We ran r2SCAN+U on Cr2Si2O7 in C2/m and found that its atomic volume is 10 Å^3/atom.
When Na2KAsS4 in I-42m is calculated with r2SCAN+rVV10, the me* is 0.76 m_0.
When Mg23Y6S in Fm-3m is calculated with DFT-r2SCAN, the atomic volume is 24 Å^3/atom.
When ScBi2Cs3S6 in C2/m is calculated with r2SCAN+rVV10, the average Bader charge of Cs is 0.78 e, the average Bader charge of Bi is 1.38 e, the average Bader charge of Sc is 1.90 e and the average Bader charge of S is -1.17 e.